First-principles data

| Formula | Space group | Functional | Result |
|---|---|---|---|
| AgCoAsO₄ | I4̄ | r²SCAN+U | modulus of the oxygen nuclear quadrupole coupling e²Qq/h 7.39 MHz; highest ν_NQR(O) 2.13 MHz |
| Hf₃NiRhPdAl₃ | P6̄ | DFT (r2SCAN) | modulus of the nickel nuclear quadrupole coupling e²Qq/h 14.5 MHz; highest ν_NQR(Ni) 7.25 MHz; zz component of the Rh electric-field-gradient tensor in its principal axis system 17.9 ×10²¹ V/m²; η_Q(Rh) 0.00; zz component of the Pd electric-field-gradient tensor in its principal axis system 15.0 ×10²¹ V/m²; η_Q(Pd) 0.00 |
| Mg₄CuGa₅ | I4 | DFT (r2SCAN) | modulus of the copper nuclear quadrupole coupling e²Qq/h 19.0 MHz; highest ν_NQR(Cu) 9.52 MHz |
| Ti2PdAu6 | C2/m | DFT (r2SCAN) | modulus of the palladium nuclear quadrupole coupling e²Qq/h 107 MHz; highest ν_NQR(Pd) 31.9 MHz |
| CaIrZnGe | R3m | DFT (r2SCAN) | modulus of the zinc nuclear quadrupole coupling e²Qq/h 25.7 MHz; highest ν_NQR(Zn) 7.72 MHz; zz component of the Ge electric-field-gradient tensor in its principal axis system 14.8 ×10²¹ V/m²; η_Q(Ge) 0.00; modulus of the germanium nuclear quadrupole coupling e²Qq/h 70.2 MHz; highest ν_NQR(Ge) 11.7 MHz |
| Rb4InBr5 | I4 | r²SCAN+rVV10 | modulus of the indium nuclear quadrupole coupling e²Qq/h 119 MHz; highest ν_NQR(In) 19.8 MHz |
| Ca₈In₂Ga | C2/m | DFT (r2SCAN) | modulus of the gallium nuclear quadrupole coupling e²Qq/h 11.0 MHz; highest ν_NQR(Ga) 5.61 MHz |
| BaLaMnSe₄ | Cmcm | r²SCAN+rVV10 | modulus of the lanthanum nuclear quadrupole coupling e²Qq/h 43.0 MHz; highest ν_NQR(La) 9.17 MHz; zz component of the Mn electric-field-gradient tensor in its principal axis system 1.95 ×10²¹ V/m²; η_Q(Mn) 0.10; modulus of the manganese nuclear quadrupole coupling e²Qq/h 15.5 MHz; highest ν_NQR(Mn) 4.65 MHz |
| SrAu₂GaGe | P4/nmm | DFT (r2SCAN) | modulus of the gallium nuclear quadrupole coupling e²Qq/h 8.73 MHz; highest ν_NQR(Ga) 4.36 MHz; zz component of the Ge electric-field-gradient tensor in its principal axis system 2.37 ×10²¹ V/m²; η_Q(Ge) 0.00; modulus of the germanium nuclear quadrupole coupling e²Qq/h 11.2 MHz; highest ν_NQR(Ge) 1.87 MHz |
| CsMo₃Se₃ | P6₃/m | r²SCAN+rVV10 | modulus of the molybdenum nuclear quadrupole coupling e²Qq/h 3.53 MHz; highest ν_NQR(Mo) 0.983 MHz; zz component of the Se electric-field-gradient tensor in its principal axis system -9.07 ×10²¹ V/m²; η_Q(Se) 0.59 |
| Mg14HfZn | Amm2 | DFT (r2SCAN) | modulus of the zinc nuclear quadrupole coupling e²Qq/h 17.3 MHz; highest ν_NQR(Zn) 5.19 MHz |
| Rb₂NbCl₄F₂ | C2/m | r²SCAN+rVV10 | modulus of the niobium nuclear quadrupole coupling e²Qq/h 19.4 MHz; highest ν_NQR(Nb) 3.23 MHz; zz component of the F electric-field-gradient tensor in its principal axis system 1.59 ×10²¹ V/m²; η_Q(F) 0.30 |